Calculations on a (110)-oriented surface of Y-Sc-Ag compound Y2ScAg (space group P4/mmm, #123) (9.9 Å thick layer) with r2SCAN meta-GGA yield a surface energy of 0.97 J/m2.

Calculations on a (100)-oriented surface of BaAg2Ge2 (barium silver germanide) (space group I4/mmm, #139) (4.6 Å thick layer) with r2SCAN+SOC yield a surface energy of 0.82 J/m2.

Calculations on a (11-20)-oriented surface of Au2SnSb (gold tin antimonide) (space group R-3m, #166) (8.1 Å thick layer) with PET-OMAD-S (machine-learned potential) yield a surface energy of 0.55 J/m2.

Calculations on a (001)-oriented O6Si2V surface (space group C2/c, #15) (7.5 Å thick layer) with DFT (PBEsol) yield a surface energy of 1.62 J/m2.

With HISS, we obtain for a (110)-oriented brannerite O6Ti2U surface (3.4 Å thick layer) (remark: doubtful: it includes the strain energy of another functional's geometry) a surface energy of 0.82 J/m2.

Calculations on a (11-20)-oriented CGePb surface (space group P-3m1, #164) (3.9 Å thick layer) with PET-MAD-S 1.6 (machine-learned potential) yield a surface energy of 0.89 J/m2.

Calculations on the (11-20) surface of Ba2Ag2AsSb (space group P-6m2) (4.7 Å film) with DFT (PBEsol) yield a surface energy of 0.71 J/m2.

With HSE06 hybrid DFT, we obtain for a (010)-oriented surface of Y-Pd-Au-Al compound Y2PdAuAl4 (space group Amm2, #38) (4.3 Å thick layer) (remark: doubtful: it includes the strain energy of another functional's geometry) a surface energy of 1.48 J/m2.

With r2SCAN meta-GGA, we obtain for the (100) surface of In5PAs4 (space group I4/mmm) (4.0 Å film) a surface energy of 0.47 J/m2.

With DFT (PBEsol), we obtain for a (11-20)-oriented surface of KLuO2 (potassium lutetium oxide) (space group R-3m, #166) (6.7 Å thick layer) a surface energy of 1.14 J/m2.

With HISS, we obtain for a (110)-oriented surface of V-Cr-Mn compound V2CrMn (space group Fm-3m, #225) (6.1 Å thick layer) (remark: doubtful: it includes the strain energy of another functional's geometry) a surface energy of 3.70 J/m2.

Calculations on a (110)-oriented surface of Hf-Ti-Co-In compound HfTiCoIn (space group P4mm, #99) (4.2 Å thick layer) with DFT (PBEsol) yield a surface energy of 1.48 J/m2.

Calculations on the (110) surface of AuAgCu2 (space group Pmmm) (4.4 Å film) with r2SCAN meta-GGA yield a surface energy of 1.12 J/m2.

With HSE06 hybrid DFT, we obtain for a (110)-oriented surface of Nb-Ru compound Nb5Ru (space group P4/mmm, #123) (6.8 Å thick layer) (remark: doubtful: it includes the strain energy of another functional's geometry) a surface energy of 2.59 J/m2.

Calculations on a (10-10)-oriented surface of Ca3PdGa3Ge2 (calcium palladium gallium germanide) (space group P-62m, #189) (6.0 Å thick layer) with HSE06 hybrid DFT (remark: doubtful: it includes the strain energy of another functional's geometry) yield a surface energy of 1.07 J/m2.

Calculations on a (10-11)-oriented 2H-Ag surface (6.6 Å thick layer) with BEEF-vdW (remark: doubtful: it includes the strain energy of another functional's geometry) yield a surface energy of 0.79 J/m2. When Ag (Fm-3m) is measured, the mean surface energy is 1.14 J/m².

With r2SCAN meta-GGA, we obtain for a (110)-oriented surface of Fr2Se (francium selenide) (space group Fm-3m, #225) (14.9 Å thick layer) a surface energy of 0.19 J/m2.

Calculations on a (101)-oriented surface of Rh-In compound RhIn2 (space group I4/mcm, #140) (10.7 Å thick layer) with r2SCAN meta-GGA (remark: doubtful: it includes the strain energy of another functional's geometry) yield a surface energy of 0.86 J/m2.

With r2SCAN meta-GGA, we obtain for a (001)-oriented surface of La-Pt-Pd compound La2PtPd2 (space group Immm, #71) (8.0 Å thick layer) a surface energy of 1.38 J/m2.

Calculations on a (11-20)-oriented Cd3S2Te surface (space group P3m1, #156) (10.7 Å thick layer) with Stillinger-Weber (force field) yield a surface energy of 0.71 J/m2.

With optB88-vdW, we obtain for a (100)-oriented H2Sr2Te surface (space group I4/mmm, #139) (12.3 Å thick layer) (remark: doubtful: it includes the strain energy of another functional's geometry) a surface energy of 1.04 J/m2.

With PET-MAD-S 1.6 (machine-learned potential), we obtain for a (11-20)-oriented surface of Sr-Mg-Cu-Ga compound SrMgCu2Ga2 (space group P-3m1, #164) (8.5 Å thick layer) a surface energy of 1.00 J/m2.

With r2SCAN+SOC, we obtain for a (101)-oriented surface of Rh-Pt compound Rh2Pt (space group I4/mmm, #139) (10.5 Å thick layer) a surface energy of 2.32 J/m2.

With r2SCAN meta-GGA, we obtain for the (100) surface of TaB (space group Cmcm) (4.9 Å film) a surface energy of 4.25 J/m2.

With SevenNet-0 (machine-learned potential), we obtain for a (110)-oriented surface of V-Mo compound VMo8 (space group I4/mmm, #139) (13.2 Å thick layer) a surface energy of 2.45 J/m2.

With HSEsol, we obtain for a (100)-oriented surface of CuTa2O6 (copper tantalum oxide) (space group Imm2, #44) (11.3 Å thick layer) (remark: doubtful: it includes the strain energy of another functional's geometry) a surface energy of 1.15 J/m2.

With HISS, we obtain for a (110)-oriented surface of V-W compound V3W5 (space group P4/mmm, #123) (8.7 Å thick layer) (remark: doubtful: it includes the strain energy of another functional's geometry) a surface energy of 3.68 J/m2.

With DFT (PBEsol), we obtain for a (11-20)-oriented surface of Nb2AuC (niobium gold carbide) (space group R3m, #160) (7.8 Å thick layer) a surface energy of 2.54 J/m2.

Calculations on the (010) surface of Tl4SSe (space group C2/m) (6.5 Å film) with r2SCAN meta-GGA yield a surface energy of 0.23 J/m2.

With MS-PBEl, we obtain for a (100)-oriented As3Ga5Sb2 surface (space group I-4m2, #119) (6.2 Å thick layer) (remark: doubtful: it includes the strain energy of another functional's geometry) a surface energy of 0.56 J/m2.

With DFT (PBEsol), we obtain for a (0001)-oriented Rh surface (space group R-3m, #166) (6.5 Å thick layer) a surface energy of 2.31 J/m2.

With DFT (PBEsol), we obtain for a (100)-oriented surface of Y-Rh-Zn compound Y2Rh2Zn (space group C2/c, #15) (4.8 Å thick layer) a surface energy of 1.38 J/m2.